| Crystal | Space group | Method | Remark | Result |
|---|---|---|---|---|
| barium indium germanide (Ba2InGe2) | C2/m | DFT (r2SCAN) | - | principal component of the electric field gradient at the indium site -3.00 ×10²¹ V/m²; EFG asymmetry parameter η at the In site 0.84; In quadrupolar coupling magnitude 56.0 MHz; highest nuclear quadrupole resonance frequency of indium 8.78 MHz |
| cesium rubidium lanthanum bromide (CsRb2LaBr6) | P21/c | r²SCAN with spin–orbit coupling | - | VB spin splitting 0.00 meV; valence-band linear Rashba/Dresselhaus spin-splitting coefficient 0.00 eV Å; conduction-electron spin splitting 0.00 meV; spin-splitting strength α in the conduction band 0.00 eV Å |
| Zr3As2P | Immm | DFT (r2SCAN) | - | principal component of the electric field gradient at the arsenic site -3.16 ×10²¹ V/m²; EFG asymmetry parameter η at the As site 0.02; As quadrupolar coupling magnitude 23.7 MHz; highest nuclear quadrupole resonance frequency of arsenic 11.9 MHz; principal component of the electric field gradient at the phosphorus site 1.78 ×10²¹ V/m²; EFG asymmetry parameter η at the P site 0.22 |
| manganese titanium telluride (MnTiTe4) | P2/m | r²SCAN+rVV10 | - | electron occupation of the 3d subshell per manganese atom 5.5; mean energy of the filled manganese 3d states measured from the Fermi level -3.33 eV; electron occupation of the 3d subshell per titanium atom 2.8; mean energy of the filled titanium 3d states measured from the Fermi level -2.29 eV; electron occupation of the 5s subshell per tellurium atom 1.9; mean energy of the filled tellurium 5s states measured from the Fermi level -11.12 eV |
| zinc vanadium molybdenum oxide (ZnVMoO4) | C2/c | r²SCAN+U | - | me* 2.80 m_0 |
| BaB2Se4 | Cccm | r²SCAN+rVV10 | - | electron DOS mass mde 0.54 m_0; Nc at 300 K 9.9e+18 per cm³; energy difference between the first and second conduction bands 1.08 eV; hole effective mass 0.72 m_0; hole density-of-states effective mass 1.6 m_0; effective density of states in the valence band at 300 K 5.2e+19 per cm³ |
| Sb2O(SO4)(TeO3) | P-1 | r²SCAN shifted to the HSE06 gap | - | long-wavelength index of refraction 1.95; high-frequency dielectric constant 3.81; 589 nm refractive index 2.00; long-wavelength refractive-index anisotropy 0.057; birefringence Δn at 589 nm 0.066; Abbe number Vd 27 |
| ordered Hf0.5Zr0.5Ni2Ga | P-6m2 | DFT (r2SCAN) | - | worst-axis ρ0λ 16.5 ×10⁻¹⁶ Ω m² |
| thallium copper oxide (TlCuO) | I-4m2 | r²SCAN with spin–orbit coupling | - | VB spin splitting 0.00 meV; conduction-electron spin splitting 64 meV |
| SrRhIrSi2 | I-4m2 | DFT (r2SCAN) | - | average Sr Bader charge 1.39 e; average Rh Bader charge -0.88 e; average Ir Bader charge -1.62 e; average Si Bader charge 0.56 e |
| rubidium osmium tantalum oxide (Rb2Os3TaO12) | R-3m | DFT (r2SCAN) | - | electron eff. mass (ab plane) 7.6 m_0; me* along c 24 m_0 |
| hafnium iron antimonide (Hf2FeSb) | P21/m | DFT (r2SCAN) | - | absolute value of the spin moment μS at the Fe site (SOC included) 1.88 Bohr magnetons |
| Fr2SnTeS2 | C2/m | r²SCAN+rVV10 | - | E_above_hull 0.0 meV/atom; volumetric mass density 5.17 g/cm³; spin-orbit-corrected formation energy per atom -1.025 eV atom⁻¹ |
| sodium titanium oxide (NaTiO2) | C2/m | r²SCAN+U | - | electron occupation of the 3d subshell per titanium atom 2.2; occupied Ti 3d band center relative to the valence band maximum -3.36 eV; electron occupation of the 2p subshell per oxygen atom 5.1; occupied O 2p band center relative to the valence band maximum -4.79 eV |
| Hg2CdTe2Se | Cmc21 | GW (G0W0@HSE06) | - | calculated direct gap Eg^dir 0.57 eV; renormalisation factor Z at the valence-band maximum 0.73; Z_CBM 0.76 |
| TlPr(SeO3)2 | C2/c | DFT (r2SCAN) | 4f levels left out | calculated direct gap Eg^dir 4.05 eV; calculated electronic band gap Eg with SOC included 3.98 eV; calculated SOC-corrected minimum direct gap 3.98 eV |